First-principles data

Within HSE06, the complex formed by a substitutional Y impurity at the Zr site and a substitutional N impurity at the O site in ordered Hf₀.₅Zr₀.₅O₂ (Pc, No. 7) (polar orthorhombic phase, Hf and Zr in alternate (001) planes, charge +1, spin 1/2, on the O site with 2 Hf and 1 Zr at a mean 2.11 Å, about C1 symmetry, nucleus: Zr with 7 O at 1.99 to 2.26 Å, 2.99 Å from the atom with the most spin) (remark: the isotropic part is numerically unsure by about 3 MHz; the isotropic part lacks core polarization) is found to have a principal ⁹¹Zr hyperfine value (smallest in size) of -4.29 MHz, a principal ⁹¹Zr hyperfine value (middle in size) of -4.48 MHz and a principal ⁹¹Zr hyperfine value (largest in size) of -8.46 MHz.

The complex formed by a missing O atom and a substitutional Ge impurity at the Zr site in monoclinic ZrO₂ (charge -1, spin 1/2, on the O site with 3 Zr at a mean 2.09 Å, about C1 symmetry, nucleus: Zr with 6 O at 2.04 to 2.28 Å, 2.89 Å from the atom with the most spin) was studied in HSE06 (remark: the isotropic part is numerically unsure by about 3 MHz; the isotropic part lacks core polarization), where its principal ⁹¹Zr hyperfine value (smallest in size) equals -8.33 MHz, its principal ⁹¹Zr hyperfine value (middle in size) equals -15.9 MHz and its principal ⁹¹Zr hyperfine value (largest in size) equals -44.4 MHz.